First-principles data

compound & system & functional & remark & result \\
\hline
pristine Cu(110) & band of the Mo-Cl stretch of Cl bonded to Cu and Mo (one mode per cell) at the reacting site after the step MoO2Cl2 → MoO2Cl* + Cl*, 1.1 nm² supercell & r²SCAN+rVV10 & not checked against measurements; the product may have lower forms & IR band intensity per simulation cell (electric field along the surface normal) 8.9 km/mol \\
β-Si3N4(0001) with NH2 and NH coverages of 6.0 and 6.0 nm⁻² & band of the symmetric Si-N stretch of N bonded to Hf and two Si (one mode per cell) at the reacting site before the step N-H* + N-Hf(NH2)3* → (N)2Hf(NH2)2* + NH3 (earlier: HfCl4 binds at N-H and loses Cl as HCl, then NH3 replaces the grafted group's Cl with NH2, releasing HCl (three times)), 1.5 nm² supercell & r²SCAN+rVV10 & not checked against measurements & IR band intensity per simulation cell (electric field along the surface normal) 96 km/mol \\
OH-terminated amorphous SiO2 (4.1 OH nm⁻²) & band of the C-C stretch of CH3 bonded to C (mixed with the rock of CH3 bonded to C; the higher in wavenumber of 2 such; 2 modes per cell) at the reacting site after the step O-H* + O-Hf(NEtMe)3* → (O)2Hf(NEtMe)2* + HNEtMe (earlier: Hf(NEtMe)4 binds at O-H and loses NEtMe as HNEtMe), 1.5 nm² supercell & rev-vdW-DF2 & not checked against measurements; one small patch, and a learned potential made the glass; the product may have lower forms & IR band intensity per simulation cell (electric field along the surface normal) 4.4 km/mol \\
Ru(0001), with a quarter layer of O in hcp hollows (2×2) & band of the C-C stretch of CH bonded to two C and Ru (mixed with the bend of CH bonded to two C and Ru; skeletal bend at Ru bonded to two C and 9 Ru; the 4th highest in wavenumber of 4 such; one mode per cell) at the reacting site after the step RuCp2 → Ru(C5H5)* + C5H5*, 1.0 nm² supercell & rev-vdW-DF2 & not checked against measurements; another conformer than in r2SCAN+rVV10; the product may have lower forms & IR band intensity per simulation cell (electric field along the surface normal) 0.2 km/mol \\
pristine Ir(111) & band of the Ir-F stretch of F bonded to Ir and Mo (2 modes per cell) at the reacting site after the step MoF6 → MoF5* + F*, 1.0 nm² supercell & rev-vdW-DF2 & not checked against measurements; the product may have lower forms & IR band intensity per simulation cell (electric field along the surface normal) 6.7 km/mol \\
pristine Mo(110) & band of the skeletal bend at C bonded to two C, Mo and N (mixed with the skeletal bend at CH bonded to two C and two Mo; the 2nd highest in wavenumber of 3 such; one mode per cell) at the reacting site after the step aniline → NHPh* + H* (aniline dissociates at a bond to H), 1.1 nm² supercell & rev-vdW-DF2 & not checked against measurements; the product may have lower forms & IR band intensity per simulation cell (electric field along the surface normal) 0.2 km/mol \\
hydroxylated m-HfO2(-111) surface (OH coverage: 2.3 nm⁻² terminal, 2.3 nm⁻² bridging) & band of the O-H stretch of hydrogen-bonded OH bonded to two Hf (2 modes per cell) at the reacting site before the step O-H* + MoF6 → O-MoF5* + HF, 1.3 nm² supercell & PBEsol & not checked against measurements; other bonds also changed, which the equation doesn't show; rough, from few k-points & in-plane infrared intensity I_x + I_y per cell 5000 km/mol \\
Si (001) (2×1 phase, H-capped elsewhere) & band of the Si-Si stretch of SiH3 bonded to Si (mixed with the motion of the slab's own bonds; one mode per cell) at the reacting site after the step SiH3Cl(g) → SiH3* + Cl* (at the two atoms of one dimer (bare Si and bare Si)), 2.4 nm² supercell & PBEsol & not checked against measurements; the product may have lower forms; rough, from few k-points & in-plane infrared intensity I_x + I_y per cell 3.2 km/mol \\